DFT results

formula & symmetry & functional & result \\
\hline
YRh$_{2}$Si$_{2}$ & I4/mmm, tetragonal & r2SCAN meta-GGA & d$_{NN}$(Rh–Si) 2.38 Å; d$_{NN}$(Y–Si) 3.11 Å \\
KNaGeF$_{6}$ & Pnma, orthorhombic & r2SCAN meta-GGA & d$_{NN}$(Ge–F) 1.79 Å; d$_{NN}$(Na–F) 2.30 Å; d$_{NN}$(K–F) 2.63 Å \\
NaUTiS$_{4}$ & Imma, orthorhombic & r2SCAN meta-GGA & d$_{NN}$(Ti–S) 2.50 Å; d$_{NN}$(Na–S) 2.66 Å; d$_{NN}$(U–S) 2.71 Å \\
Cu$_{4}$Zn$_{3}$Al & I4/mmm, tetragonal & r2SCAN meta-GGA & d$_{NN}$(Cu–Zn) 2.53 Å; d$_{NN}$(Cu–Al) 2.54 Å \\
Er-123 (Ba2ErCu3O7) & - & r2SCAN meta-GGA & d$_{NN}$(Cu–O) 1.85 Å; d$_{NN}$(Er–O) 2.36 Å; d$_{NN}$(Ba–O) 2.72 Å \\
double perovskite Cs$_{2}$CuSbBr$_{6}$ & - & r2SCAN+rVV10 & d$_{NN}$(Cu–Br) 2.62 Å; d$_{NN}$(Sb–Br) 2.81 Å; d$_{NN}$(Cs–Br) 3.84 Å \\
tetragonal As$_2$CeDyO$_2$Zn$_2$ & #99 & r2SCAN meta-GGA & d$_{NN}$(Dy–O) 2.25 Å; d$_{NN}$(Ce–O) 2.34 Å; d$_{NN}$(Zn–As) 2.54 Å \\
LiCdIn$_{2}$Cl$_{5}$ & Cmc2$_{1}$, orthorhombic & r2SCAN+rVV10 & d$_{NN}$(Li–Cl) 2.31 Å; d$_{NN}$(Cd–Cl) 2.61 Å; d$_{NN}$(In–Cl) 2.99 Å \\
KTlCr$_{2}$O$_{8}$ & P-3, trigonal & r2SCAN meta-GGA & d$_{NN}$(Cr–O) 1.60 Å; d$_{NN}$(Tl–O) 2.22 Å; d$_{NN}$(K–O) 3.02 Å \\
PaPdPN & P4/nmm, tetragonal & r2SCAN meta-GGA & d$_{NN}$(Pa–N) 2.29 Å; d$_{NN}$(Pd–P) 2.44 Å \\
Sr$_{6}$PtBi$_{2}$ & P-62m, hexagonal & r2SCAN+rVV10 & d$_{NN}$(Sr–Pt) 3.21 Å; d$_{NN}$(Sr–Bi) 3.42 Å \\
GdMg$_{3}$ & Fm-3m, cubic & r2SCAN meta-GGA & d$_{NN}$(Gd–Mg) 3.18 Å; d$_{NN}$(Mg–Mg) 3.18 Å \\